First-principles data

Calculations on PdHfO4 (P2/c) with DFT (r2SCAN) yield a shear elastic modulus of 81 GPa and a Young's modulus E of 215 GPa.

Calculations on TlBi₁₅O₈F₃₂ (P1) with r2SCAN+rVV10 yield a shear elastic modulus of 31 GPa and a Young's modulus E of 78 GPa.

With DFT-PBEsol, we obtain for anatase-type zirconium oxide (I4₁/amd) a shear elastic modulus of 37 GPa and a Young's modulus E of 103 GPa. In experiments on ZrO2 (baddeleyite, P21/c), the shear modulus is 97 GPa. In experiments on ZrO2 (phase not stated), the Young's modulus is 210 GPa (approximate).

With DFT (r2SCAN), we obtain for Pt₂Ga₃ (P3̄m1) a shear elastic modulus of 35 GPa and a Young's modulus E of 98 GPa.

With DFT (r2SCAN), we obtain for Zr₂TiN₃ (I4/mmm) a shear elastic modulus of 161 GPa and a Young's modulus E of 401 GPa.

Calculations on Zr3Ta8C7 (P-3m1) with DFT-PBEsol yield a shear elastic modulus of 158 GPa and a Young's modulus E of 394 GPa.

Calculations on Mn11NiP23N (P1) with DFT (r2SCAN) yield a shear elastic modulus of 101 GPa and a Young's modulus E of 231 GPa.

With DFT (r2SCAN), we obtain for CaMgSi (P4/nmm) a shear elastic modulus of 40 GPa and a Young's modulus E of 96 GPa.

With r2SCAN+rVV10, we obtain for Tl₄CaTe₃ (I4/mcm) a shear elastic modulus of 17 GPa and a Young's modulus E of 44 GPa.

Calculations on Ba3(BO3)P (P63/mmc) with DFT (r2SCAN) yield a shear elastic modulus of 30 GPa and a Young's modulus E of 75 GPa.

With DFT (r2SCAN), we obtain for TaW₃Mo₁₆N₁₀ (Imm2) a shear elastic modulus of 106 GPa and a Young's modulus E of 285 GPa.

Calculations on KAg(CN)2 (P-31c) with DFT (r2SCAN) yield a shear elastic modulus of 4 GPa and a Young's modulus E of 11 GPa.